Calculated properties

bixbyite-phase In2O3 (111) surface after fluorination (10.1 × 10¹⁴ F atoms/cm²), surface In atom (bonded to 3 O and 3 F; 1.9 Å below the surface's top heavy atom; one of 3 alike) by PBEsol ΔSCF on r2SCAN+rVV10 geometries (remark: its lab check passed, but had no case like this; one of several forms of this termination) -> In 3d5/2 relative binding energy (substrate line set to zero) 0.71 eV
amorphous SiO2 with 4.1 OH groups/nm², N atom (in a molecule with no bond to the surface; bonded to H and 2 C) of intact adsorbed imidazole, θ = 0.69 nm⁻² by PBEsol ΔSCF on r2SCAN+rVV10 geometries (remark: its lab check passed, but had no case like this; one small patch, and a learned potential made the glass; the surface is metastable, as it has a lower form) -> N 1s core ionization energy (relative to the vacuum level of the surface with no adsorbate, calibrated using one experimental peak) 406.48 eV
fragmentation pathway [AsOCl3]⁺ → AsOCl2 + [Cl]⁺ (gas phase) by ωB97M-V//ωB97X-D3(BJ) (remark: not checked against measurements) -> ΔE_diss(0 K) 5.24 eV
β-Si3N4 (space group P63/m), Sb on N's site, charge -3, spin 1/2, on the N site with 3 Si at a mean 1.74 Å, about C1 symmetry, nucleus: N with 3 Si at 1.71 to 1.82 Å, 4.61 Å from the atom with the most spin by HSE06 (remark: this charge is never the stable one) -> principal component of A(¹⁴N) with the smallest absolute value 10.0 MHz, intermediate-magnitude principal value of the ¹⁴N hyperfine tensor 10.1 MHz, largest-magnitude principal component of the nitrogen-14 hyperfine interaction 13.6 MHz, core-polarization contribution to the ¹⁴N isotropic hyperfine coupling constant -0.86 MHz
clean tungsten (110) surface, reaction [C5H4N]* + Ru(EtCp)2 → EtCp* + [C5H4N]Ru(EtCp)* (Ru(EtCp)2 = bis(ethylcyclopentadienyl)ruthenium) at a full inhibitor layer of pyridine (bound by pyridine → C5H4N* + ½ H2; 4.7 per nm²), surface cell area 1.48 nm², p = 10 Pa by transition-state theory on r2SCAN+rVV10 (remark: not checked against measurements; from a constrained structure, not a true saddle; with estimated vibrations) -> log10(A / s⁻¹) for the reaction from the adsorbed state at 250 °C 12.6, log10 of the surface reaction rate constant relative to the adsorbed state, k in s⁻¹, T = 250 °C -40.8
amorphous InGaZnO4 cooled from the melt at 3 K/ps, Ga atom (bonded to 4 O; 2.71 Å from the defect) at interstitial H (charge -1; as H on metal; nearest metals Zn at 1.5 Å, Ga at 2.5 Å, Ga at 2.7 Å, In at 2.9 Å and Ga at 3.0 Å) by HSE06 on r2SCAN geometries (remark: such values missed their lab check; a learned potential made the glass; usually not the lowest form at this charge; includes a lasting rearrangement of the glass) -> nuclear quadrupole coupling constant C_Q of ⁷¹Ga 11.5 MHz
Ta2N (space group P-3m1), N lattice sites left vacant at random, 3.0 defects per 100 lattice sites, i.e. 9% of the N sublattice, static lattice, directionally averaged by r2SCAN + Kubo-Greenwood on PBEsol geometries (remark: not checked against measurements; over 15% unsure, as the sampled cells differ) -> residual (zero-temperature) resistivity 48.0 micro-ohm cm, residual resistivity per unit defect concentration 16 μΩ cm per % of sites
amorphous HfO2 with 6.7 OH/nm², reaction [C3H7O]* + HfCp(NMe2)3 → NMe2* + [C3H7O]Hf(C5H5)(NMe2)2 (HfCp(NMe2)3 = (cyclopentadienyl)tris(dimethylamido)hafnium) at a full inhibitor layer of isopropanol (bound by iPrOH + OH* → C3H7O* + H2O; 5.0 per nm²), less one molecule per cell,, simulation cell cross-section 1.19 nm² by optB88-vdW//r2SCAN+rVV10 (remark: not checked against measurements; from a constrained structure, not a true saddle; one patch of a glass that a learned potential made) -> ΔE_TS (vs. separated reactants) 3.31 eV, activation barrier from the adsorbed state 4.26 eV
amorphous Al2O3 with 7.2 OH groups/nm², surface O atom (bonded to S of the adsorbate; 1.1 Å below the adsorbate-free surface's top heavy atom) beside reacted SF4 (split into F2OS (with O from the slab, with no bond to the surface), HF (with H from the slab, with no bond to the surface) and F (on Al)), θ = 0.90 nm⁻² by r2SCAN ΔSCF on r2SCAN+rVV10 geometries (remark: its lab check passed, but had no case like this; one small patch, and a learned potential made the glass; the surface is metastable, as it has a lower form; other products may be lower) -> O 1s core ionization energy (relative to the vacuum level of the surface with no adsorbate, calibrated using one experimental peak) 537.93 eV, O 1s relative binding energy (substrate line set to zero) 1.89 eV, O 1s core-level shift excluding final-state screening, relative to the same line of the substrate 1.45 eV, O 1s core-level shift from the substrate line (final-state part only) 0.44 eV
Zr-doped InGaZnO4 (R3m, 25% of Zn sites substituted, 3.1×10²¹ cm⁻³), Ga/Zn layer-ordered crystal, periodic neutral dopants, pristine r2SCAN cell, no SOC by r2SCAN (remark: not checked against measurements; the valence band edge is ill-defined) -> energy of the lowest VBM-derived level in the doped crystal relative to the undoped VBM -2.383 eV, SW of the lowest VBM sublevel 8 %, energy of the second-lowest VBM-derived level in the doped crystal relative to the undoped VBM -1.146 eV, VBM spectral weight (second split component from the bottom) 22 %, shift on doping of the third-lowest level into which the valence band edge splits -0.515 eV, spectral weight of the third-lowest level into which the valence band edge splits 29 %
gas-phase dissociative electron attachment e⁻ + CF2=C=CF2 → C3F3⁻ + F, parent molecule: tetrafluoroallene by ωB97M-V//ωB97X-D3(BJ) (remark: not checked against measurements) -> thermochemical reaction threshold ΔE(0 K) 2.99 eV
gaseous TiMe2⁻, doublet, anion of: dimethyltitanium by ωB97X-D3(BJ) -> Hirshfeld charge of the titanium atom -0.19 e, Hirshfeld partial charge on each Me ligand -0.40 e, Hirshfeld spin density on Ti 1.08, Hirshfeld spin population ρ_spin of each coordinated methyl group -0.04
SiMe4 adsorbed on Si(111), with one CH3 on each top Si atom, associative (non-dissociative) adsorption at 0.87 nm⁻² by r2SCAN+rVV10 -> energy cost of deforming the surface to its adsorbed geometry 0.00 eV, deformation energy of the adsorbate 0.00 eV, adsorbate-surface interaction energy E_int at the adsorbed geometry -0.28 eV, nonlocal vdW term of the adsorption energy -0.22 eV
elementary step *CH3NH2 → *CH2NH2 + *H over Sc/Si-terminated ScSi(010) (lattice parameters ordered c < a < b) by harmonic transition-state theory on rev-vdW-DF2 (remark: this method missed its lab check on barriers) -> common logarithm of the rate constant of the back reaction in s⁻¹ per site, at 300 °C and unit coverages 3.1, log10 of the reactive sticking coefficient at 300 °C -3.2
isolated V⁰–Pt⁰ atom pair, pair energy minus the sum of the isolated-atom energies, lowest state found by scalar-relativistic r2SCAN (remark: not checked against measurements) -> E_int at R = 0.7 Å 707.2 eV, E_int at R = 0.8 Å 403.6 eV, E_int at R = 0.9 Å 237.4 eV
c-BAs, Sb-on-B substitution, charge +2, defect conc. 1E20 cm-3, w/o free-carrier scattering by HSE06 (partly with r2SCAN force constants) + T-matrix and Boltzmann transport (remark: the same calculation in r2SCAN missed its lab check on dopants that give free carriers; from a small supercell, whose images affect the defect strongly) -> lattice thermal conductivity κ_L at 300 K for a boundary mean free path of 20 nm 18.7 W/m·K, lattice thermal conductivity κ_L at 300 K for a boundary mean free path of 100 nm 48.2 W/m·K, lattice thermal conductivity κ_L at 300 K for a boundary mean free path of 1000 nm 90.5 W/m·K
O in an interstitial site at the commensurate MoSi2(110)/TiN(111) interface, MoSi2 in its tetragonal form and TiN with Ti termination, area per solute 0.71 nm², supercell with 4:9 surface cells, rotation angle 0.1°, in-plane strains in TiN of 0.9% and 0.6% by r2SCAN (remark: not checked against measurements; an idealized interface, with no sites tried inside the TiN) -> E_seg,min (bulk interstitial reference in MoSi2, negative = bound) -3.95 eV
P42/nmc-phase HfO2 whose cation sites are 6.25% La and whose O sites are 1.56% vacant, the vacancies compensating the dopant, in-plane cell vectors of the polar phase's (001) plane scaled by -1% biaxial strain, own orientation of lowest energy, one special quasi-random Hf30La2O63 cell by LDA (remark: not checked against measurements; the tetragonal cell is distorted, and is tetragonal only on average) -> average high-frequency dielectric constant ε_∞ 5.13
aqueous [Sb(OH)2(H2O)2]⁺, seesaw, singlet by ωB97M-V/SMD//B3LYP-D4 with no outer waters -> HOMO eigenvalue -10.579 eV, E_LUMO (possibly a diffuse state) 0.664 eV, implicit solvation energy -344.0 kJ mol⁻¹, dipole moment in the center-of-mass frame 2.97 D
lone Mo adatom on Mo(110) capped with one pseudomorphic Ru monolayer by transition-state theory on PBEsol (remark: not checked against measurements; the added element's arrangement is assumed; the prefactor is assumed, and may be tenfold off) -> rate constant k_hop(25 °C) per path, easiest direction 94 s⁻¹, rate constant k_hop(100 °C) per path, easiest direction 18000 s⁻¹, rate constant k_hop(250 °C) per path, easiest direction 7.4e+06 s⁻¹, rate constant k_hop(400 °C) per path, easiest direction 2.3e+08 s⁻¹
2H-phase MoS2 (P63/mmc) with 2.08% P-for-S substitution (dopant concentration 7.7×10²⁰ cm⁻³), non-SOC calculation, bulk layered phase, ordered array of charge-neutral dopants, undoped lattice constants from r2SCAN+rVV10 by HSE06 on r2SCAN+rVV10 geometries (remark: not checked against measurements) -> depth of E_F below the valence-band edge for rigid undoped-host bands with the same hole count 0.408 eV, rigid-band DOS at E_F of the host at the same p-type carrier concentration 3.2e+21 per eV per cm³
AlN(0001) with 75% of the surface Al atoms bearing NH2 and 25% bearing NH3, reaction N-H* + Hf(OtBu)4 → N-Hf(OtBu)3* + tBuOH (Hf(OtBu)4 = tetrakis(tert-butoxo)hafnium), surface cell area 1.00 nm², p = 10 Pa by transition-state theory on rev-vdW-DF2//r2SCAN+rVV10 (remark: this method missed its lab check on sticking probabilities; crowded by its periodic images; the polar slab has an unscreened field) -> Arrhenius activation energy of the reaction from the adsorbed state at 250 °C 1.28 eV, log10 of the surface reaction rate constant relative to the adsorbed state, k in s⁻¹, T = 250 °C -4.2, log10 k_r (reverse reaction, k_r in s⁻¹) at 250 °C 13.0, decadic logarithm of the reaction probability per incident molecule at 250 °C -14.9
oxygen vacancy near the Al2O3/Al0.25Ga0.75N(0001) interface, 0.8 Å into the amorphous Al2O3 from interface 1, the Ga face, (0001), of Al0.25Ga0.75N against Al2O3, total charge +2, reaction: H in the O vacancy + H on a nearby anion → the vacancy + H2 by HSE06 (remark: one path at one site in one model; not checked against measurements) -> forward reaction barrier 1.19 eV, back-reaction barrier, E_b,rev 0.12 eV, energy of reaction (final minus initial state) 1.07 eV
clean NiAl(110) surface, N atom (bonded to 2 H and C, and to Al of the surface) of intact adsorbed MeNH2, θ = 1.08 nm⁻² by RPBE ΔSCF on r2SCAN+rVV10 geometries (remark: not checked against measurements) -> core-level N 1s binding-energy shift (relative to N bonded to 2 H and C in gaseous MeNH2, after adding the adsorbate-free surface's work function) -0.14 eV
amorphous In-Ga-Zn-O (In:Ga:Zn = 3:1:2), In atom (bonded to 6 O at 2.09 to 2.26 Å), defect-free quenched configuration #2 by HSE06 on r2SCAN geometries (remark: such values missed their lab check, which had only other elements; a learned potential made the glass; the sign means little, as η is near 1) -> quadrupole coupling constant C_Q of ¹¹⁵In 129 MHz
gaseous Ru(MeCp)(NH2)⁺, doublet, cation of: amido(methylcyclopentadienyl)ruthenium by ωB97X-D3(BJ) -> center-to-ligand d_min(Ru–C) 2.093 Å, longest Ru–C distance from the central atom to a ligand 2.273 Å, Ru–N distance 1.857 Å, MeCp-Ru-N angle 137 degrees
interstitial O at the (8 -9 1 12)/(3 2 -5 -18) asymmetric grain boundary (64°) of hcp Ru, site 134 of 159, sorted from most to least stable with an ML potential, 0.8 solute atoms nm⁻² by r2SCAN + Landauer transport (remark: this method missed its lab check on pure metals' clean boundaries) -> RA_doped − RA_clean 0.068 fΩ m², resistance-area product 0.760 fΩ m², mean electron reflectivity seen from the (8 -9 1 12) grain 55.9 %, mean electron reflectivity seen from the (3 2 -5 -18) grain 57.6 %, Landauer G/A 0.7467 ×10¹⁵ S/m²
Pt3Ti (space group Pm-3m), (111) SISF, one half-crystal displaced by 1/3[-1-12] relative to the other by LDA on r2SCAN geometries (remark: the same calculation in r2SCAN missed its lab check) -> planar fault energy -61.7 mJ/m²
a free-standing (111) film of 5 cation layers cut from cubic (fluorite, Fm-3m) CeO2, with 7 H2O taken up on each face per 51 Å² cell by one-shot HSE06 on r2SCAN+rVV10 orbitals and geometries (remark: not checked against measurements; some molecules are loosely bound and turn easily; sensitive to the arrangement of H; the k-mesh can miss a band edge) -> average ionization potential of the two surfaces 6.53 eV
gas-phase reaction Rh(EtCp)(chd) → Rh(chd) + EtCp, chd: 1,3-cyclohexadiene by a collision-limit estimate on r2SCAN-D4//PBE0-D3(BJ) (remark: not checked against measurements; a structure keeps a stray imaginary mode) -> log10 of the upper limit to the high-pressure-limit rate constant (s⁻¹) at 200 °C -26.9, log10 of the upper limit to the high-pressure-limit rate constant (s⁻¹) at 300 °C -18.4, log10 of the upper limit to the high-pressure-limit rate constant (s⁻¹) at 400 °C -12.5
TiTaN2 (space group I41/amd), Al migration by the vacancy mechanism, an ordered alloy, on N's site, paired with a vacancy of N by RPBE on r2SCAN geometries (remark: not checked against measurements) -> vacancy–solute binding energy, positive for attraction 0.69 eV
N on O's site in amorphous Ga-Zn oxide (Ga:Zn = 1:1), at an O site originally bonded to Ga at 1.84 Å, Ga at 1.89 Å, Zn at 1.91 Å, Fermi level at the conduction band minimum, against ½N2 and ½O2 by HISS (remark: a learned potential made the glass; not checked against measurements, and a related check on crystals missed; a single hole may be bound too weakly; one site in one model) -> energy of formation for charge state 0 4.34 eV